First-principles data

orthorhombic Lu2AlGaB8 (010) (Amm2), 4.6 Å thick layer; DFT-PBEsol; surface energy γ: 2.9 J m⁻²
Cu2AlGaSe4 (I-4); PBE+D3; calculated largest gap near EF: 0.577 eV; calculated HOMO-LUMO gap: 0.577 eV; vs experiment: CuAl0.5Ga0.5Se2 (alloy): band gap = 2.21 eV (single crystal, 10 K, from A exciton series, wavelength-modulated reflectivity)
rhombohedral barium hexafluoroplumbate (BaPbF6) (R-3m), Pb_i (q = 0), +1.6% biaxial (0001) strain, 24-atom supercell, elemental reference states; DFT-PBEsol; E_form: -2.2 eV
rhombohedral MgHgSeTe (11-20) (R3m), 11.1 Å thick layer; DFT-PBE (remark: doubtful: it includes the strain energy of another functional's geometry); surface energy γ: 0.2 J m⁻²
triclinic NbTaV2Se8 (P-1); optB88-vdW; electronic density of states near the Fermi level (within about 0.4 eV): 0.580 states/eV per atom; electron spin polarization in an energy window around EF: 51.27 %; max. atomic spin moment ms: 1.694 μ_B
TiNbO4 (Cmmm), (010) surface, 6.7 Å film; DFT (LDA); work function Φ: 4.4 eV
rhombohedral sodium bismuth titanate (NaBiTi2O6) (R3), Na_Ti (q = 0) (6-fold site), 30-atom supercell; PBE0 (remark: doubtful); calculated largest gap near EF: 1.508 eV; vs experiment: undoped Na0.5Bi0.5TiO3 (alloy, R3c): optical gap = 3.03 eV (ceramic, direct-gap Tauc extrapolation, UV-visible Tauc plot)
Li6CoCl8 (I4/mmm), Mg substituting for Li, 1 in 12; DFT-PBEsol (remark: doubtful); electronic density of states near the Fermi level (within about 0.4 eV): 0.174 states/eV per atom; electron spin polarization in an energy window around EF: -99.92 %
monoclinic CsRb (010) (P2_1/m), 12.6 Å thick layer; DFT-PBE; surface energy γ: 0.2 J m⁻²
trigonal Ti2SSe3 (P3m1); DFT-PBE; electronic density of states near the Fermi level (within about 0.4 eV): 0.411 states/eV per atom
MgBi2O6 (P42/mnm), (100) surface, 9.7 Å film; DFT-r2SCAN; mean nearest-neighbour distance: 2.052 Å; film thickness measured between the outermost atomic centers: 9.402 Å; shortest interatomic distance: 1.977 Å
monoclinic BaZnOSe (Pm); DFT-r2SCAN; volume per atom: 23 A^3/atom
rhombohedral LaBiO3 (R3c), Ge_Bi, 1 out of 6; DFT-PBEsol; substitution energy E_sub: 0.9 eV
CeFeCoGe2 (I-4m2); DFT-PBEsol; calculated energy band gap: 0.0 eV
TiVC2 (P4/mmm), (110) surface, 4.2 Å film; DFT-r2SCAN; surface energy γ: 1.7 J m⁻²
Cu6Zn (R-3m), (11-20) surface, 3.8 Å film; WC (remark: doubtful: it includes the strain energy of another functional's geometry); surface energy γ: 2.2 J m⁻²